Relaxed structures from a DFT study of these cases:
- a bilayer of PtSSe (Se-Pt-S from the bottom) on PtSSe (S-Pt-Se from the bottom) in AbC AcB stacking; sites lettered from the bottom, anions in capitals
- a bilayer of PtSSe (Se-Pt-S from the bottom) on PtSSe (S-Pt-Se from the bottom) midway between AbC AcB and AbC BaC stacking; sites lettered from the bottom, anions in capitals
- a bilayer of PtSSe (Se-Pt-S from the bottom) on PtSSe (S-Pt-Se from the bottom) in AbC CbA stacking; sites lettered from the bottom, anions in capitals
- a bilayer of PtSSe (Se-Pt-S from the bottom) on PtSSe (S-Pt-Se from the bottom) sliding from AbC AcB to AbC BaC stacking; sites lettered from the bottom, anions in capitals
- a bilayer of PtSSe (Se-Pt-S from the bottom) on PtSSe (S-Pt-Se from the bottom) with its upper layer shifted 1/6 of the cell's long diagonal from AbC CbA stacking; sites lettered from the bottom, anions in capitals
- a bilayer of PtSSe (Se-Pt-S from the bottom) on PtSSe (S-Pt-Se from the bottom) with its upper layer shifted 5/12 of the cell's long diagonal from AbC CbA stacking; sites lettered from the bottom, anions in capitals

They can include metastable forms, forms that only their symmetry keeps from distorting, and reference structures, such as a clean host or a free molecule. Many lattices were held, and may come from another functional.

A free-standing sheet (2 Pt, 2 S and 2 Se atoms), relaxed in r2SCAN+rVV10:
6
Lattice="3.1233 -1.8033 0 3.1233 1.8033 0 0 0 23" pbc="T T F"
S 0 0 6.979
Pt 2.082 0 8.205
Se 4.164 0 9.559
Se 4.164 0 13.441
Pt 2.082 0 14.795
S 0 0 16.021

A free-standing sheet (2 Pt, 2 S and 2 Se atoms), relaxed in r2SCAN+rVV10 with the layers' lateral shift held:
6
Lattice="3.1233 -1.8033 0 3.1233 1.8033 0 0 0 23" pbc="T T F"
S 0.001 0 7.132
Pt 2.084 0 8.359
Se 4.161 0 9.711
Se 5.209 0 13.288
Pt 3.122 0 14.641
S 1.039 0 15.868

A free-standing sheet (2 Pt, 2 S and 2 Se atoms), relaxed in r2SCAN+rVV10:
6
Lattice="3.1233 -1.8033 0 3.1233 1.8033 0 0 0 23" pbc="T T F"
S 0 0 7.374
Pt 2.082 0 8.603
Se 4.164 0 9.951
Se 0 0 13.047
Pt 4.164 0 14.399
S 2.082 0 15.626

A free-standing sheet (2 Pt, 2 S and 2 Se atoms), relaxed in r2SCAN+rVV10 with the layers' lateral shift held:
6
Lattice="3.1233 -1.8033 0 3.1233 1.8033 0 0 0 23" pbc="T T F"
S 0 0 7.335
Pt 2.081 0 8.564
Se 4.166 0 9.913
Se 0.519 0 13.086
Pt 4.685 0 14.437
S 2.604 0 15.665

A free-standing sheet (2 Pt, 2 S and 2 Se atoms), relaxed in r2SCAN+rVV10 with the layers' lateral shift held:
6
Lattice="3.1233 -1.8033 0 3.1233 1.8033 0 0 0 23" pbc="T T F"
S 0.001 0 7.303
Pt 2.081 0 8.531
Se 4.165 0 9.881
Se 1.041 0 13.119
Pt 5.204 0 14.469
S 3.124 0 15.697

A free-standing sheet (2 Pt, 2 S and 2 Se atoms), relaxed in rev-vdW-DF2:
6
Lattice="3.1418 -1.8139 0 3.1418 1.8139 0 0 0 23" pbc="T T F"
S 0 0 7.016
Pt 2.095 0 8.243
Se 4.189 0 9.604
Se 4.189 0 13.396
Pt 2.095 0 14.757
S 0 0 15.984

A free-standing sheet (2 Pt, 2 S and 2 Se atoms), relaxed in rev-vdW-DF2 with the layers' lateral shift held:
6
Lattice="3.1418 -1.8139 0 3.1418 1.8139 0 0 0 23" pbc="T T F"
S 0.001 0 7.177
Pt 2.097 0 8.405
Se 4.185 0 9.765
Se 5.24 0 13.235
Pt 3.14 0 14.595
S 1.045 0 15.823

A free-standing sheet (2 Pt, 2 S and 2 Se atoms), relaxed in rev-vdW-DF2:
6
Lattice="3.1418 -1.8139 0 3.1418 1.8139 0 0 0 23" pbc="T T F"
S 0 0 7.445
Pt 2.095 0 8.675
Se 4.189 0 10.03
Se 0 0 12.967
Pt 4.189 0 14.327
S 2.095 0 15.556

A free-standing sheet (2 Pt, 2 S and 2 Se atoms), relaxed in rev-vdW-DF2 with the layers' lateral shift held:
6
Lattice="3.1418 -1.8139 0 3.1418 1.8139 0 0 0 23" pbc="T T F"
S 0 0 7.401
Pt 2.092 0 8.631
Se 4.191 0 9.987
Se 0.522 0 13.011
Pt 4.712 0 14.371
S 2.62 0 15.599

A free-standing sheet (2 Pt, 2 S and 2 Se atoms), relaxed in rev-vdW-DF2 with the layers' lateral shift held:
6
Lattice="3.1418 -1.8139 0 3.1418 1.8139 0 0 0 23" pbc="T T F"
S 0.002 0 7.366
Pt 2.093 0 8.595
Se 4.189 0 9.953
Se 1.047 0 13.047
Pt 5.235 0 14.405
S 3.143 0 15.634

A free-standing sheet (2 Pt, 2 S and 2 Se atoms), relaxed in optB86b-vdW:
6
Lattice="3.1393 -1.8125 0 3.1393 1.8125 0 0 0 23" pbc="T T F"
S 0 0 7.019
Pt 2.093 0 8.246
Se 4.186 0 9.609
Se 4.186 0 13.391
Pt 2.093 0 14.754
S 0 0 15.981

A free-standing sheet (2 Pt, 2 S and 2 Se atoms), relaxed in optB86b-vdW with the layers' lateral shift held:
6
Lattice="3.1393 -1.8125 0 3.1393 1.8125 0 0 0 23" pbc="T T F"
S 0.001 0 7.176
Pt 2.095 0 8.405
Se 4.182 0 9.765
Se 5.236 0 13.234
Pt 3.138 0 14.596
S 1.044 0 15.824

A free-standing sheet (2 Pt, 2 S and 2 Se atoms), relaxed in optB86b-vdW:
6
Lattice="3.1393 -1.8125 0 3.1393 1.8125 0 0 0 23" pbc="T T F"
S 0 0 7.441
Pt 2.093 0 8.672
Se 4.186 0 10.028
Se 0 0 12.969
Pt 4.186 0 14.33
S 2.093 0 15.56

A free-standing sheet (2 Pt, 2 S and 2 Se atoms), relaxed in optB86b-vdW with the layers' lateral shift held:
6
Lattice="3.1393 -1.8125 0 3.1393 1.8125 0 0 0 23" pbc="T T F"
S 0 0 7.397
Pt 2.091 0 8.627
Se 4.187 0 9.984
Se 0.521 0 13.014
Pt 4.709 0 14.374
S 2.618 0 15.604

A free-standing sheet (2 Pt, 2 S and 2 Se atoms), relaxed in optB86b-vdW with the layers' lateral shift held:
6
Lattice="3.1393 -1.8125 0 3.1393 1.8125 0 0 0 23" pbc="T T F"
S 0.002 0 7.362
Pt 2.091 0 8.592
Se 4.186 0 9.951
Se 1.046 0 13.049
Pt 5.231 0 14.408
S 3.141 0 15.638

A free-standing sheet (2 Pt, 2 S and 2 Se atoms), relaxed in LDA:
6
Lattice="3.1145 -1.7982 0 3.1145 1.7982 0 0 0 23" pbc="T T F"
S 0 0 7.102
Pt 2.076 0 8.293
Se 4.153 0 9.621
Se 4.153 0 13.379
Pt 2.076 0 14.707
S 0 0 15.898

A free-standing sheet (2 Pt, 2 S and 2 Se atoms), relaxed in LDA with the layers' lateral shift held:
6
Lattice="3.1145 -1.7982 0 3.1145 1.7982 0 0 0 23" pbc="T T F"
S 0.001 0 7.281
Pt 2.079 0 8.473
Se 4.15 0 9.801
Se 5.194 0 13.199
Pt 3.113 0 14.527
S 1.037 0 15.718

A free-standing sheet (2 Pt, 2 S and 2 Se atoms), relaxed in LDA:
6
Lattice="3.1145 -1.7982 0 3.1145 1.7982 0 0 0 23" pbc="T T F"
S 0 0 7.594
Pt 2.076 0 8.789
Se 4.153 0 10.112
Se 0 0 12.884
Pt 4.153 0 14.214
S 2.076 0 15.407

A free-standing sheet (2 Pt, 2 S and 2 Se atoms), relaxed in LDA with the layers' lateral shift held:
6
Lattice="3.1145 -1.7982 0 3.1145 1.7982 0 0 0 23" pbc="T T F"
S 0.001 0 7.547
Pt 2.074 0 8.742
Se 4.154 0 10.066
Se 0.517 0 12.931
Pt 4.671 0 14.26
S 2.598 0 15.453

A free-standing sheet (2 Pt, 2 S and 2 Se atoms), relaxed in LDA with the layers' lateral shift held:
6
Lattice="3.1145 -1.7982 0 3.1145 1.7982 0 0 0 23" pbc="T T F"
S 0.002 0 7.509
Pt 2.074 0 8.702
Se 4.152 0 10.029
Se 1.038 0 12.971
Pt 5.189 0 14.298
S 3.117 0 15.491

A free-standing sheet (2 Pt, 2 S and 2 Se atoms), relaxed in r2SCAN+rVV10 with the layers' lateral shift held:
6
Lattice="3.1233 -1.8033 0 3.1233 1.8033 0 0 0 23" pbc="T T F"
S 3.124 1.802 7.225
Pt 2.081 -0.002 8.453
Se 4.165 0.004 9.804
Se 1.041 0.447 13.196
Pt 5.205 0.453 14.547
S 3.124 0.453 15.775
